We ran r²SCAN on hcp Co [P63/mmc] and found that its mean linear thermal expansion (100 K) is 9.3 ppm/K, its mean linear thermal expansion (200 K) is 14.1 ppm/K, its mean linear thermal expansion (300 K) is 15.4 ppm/K, its mean linear thermal expansion (400 K) is 16.0 ppm/K, its mean linear thermal expansion (500 K) is 16.3 ppm/K and its mean linear thermal expansion (700 K) is 16.6 ppm/K. Experiment gives it a linear thermal expansion coefficient of 12.3 10⁻⁶/K (hcp).
When perovskite BiSrO<sub>3</sub> is calculated with r²SCAN, the mean linear thermal expansion (1000 K) is 12.3 ppm/K.
We ran r²SCAN on Rb<sub>3</sub>P<sub>6</sub>N<sub>11</sub> [P4<sub>1</sub>32] and found that its mean linear thermal expansion (100 K) is 4.2 ppm/K, its mean linear thermal expansion (200 K) is 5.3 ppm/K, its mean linear thermal expansion (300 K) is 6.1 ppm/K, its mean linear thermal expansion (400 K) is 6.7 ppm/K, its mean linear thermal expansion (500 K) is 7.1 ppm/K and its mean linear thermal expansion (700 K) is 7.7 ppm/K.
When Sn<sub>2</sub>ZnMgAs<sub>4</sub> [I-4] is calculated with r2SCAN+rVV10, the mean linear thermal expansion (100 K) is 1.7 ppm/K, the mean linear thermal expansion (200 K) is 4.4 ppm/K, the mean linear thermal expansion (300 K) is 5.2 ppm/K, the mean linear thermal expansion (400 K) is 5.5 ppm/K, the mean linear thermal expansion (500 K) is 5.6 ppm/K and the mean linear thermal expansion (700 K) is 5.8 ppm/K.
When Ca3Al3SbSi2O14 [P321] is calculated with r²SCAN, the mean linear thermal expansion (1000 K) is 9.4 ppm/K and the mean linear thermal expansion (1300 K) is 9.6 ppm/K.